Crystal & Symmetry & Theory & Effective mass m$_{n}$* for electrons 22° away from [10$\bar{1}$] [m0] & Electron effective mass in a direction tilted 19 degrees from the a axis [m0] & Effective electron mass at 25° to the b* axis [m0] \\
\hline
GdNb$_{2}$O$_{6}$ & P$\bar{1}$ & r2SCAN meta-GGA & 5.8 & 8.3 & 10 \\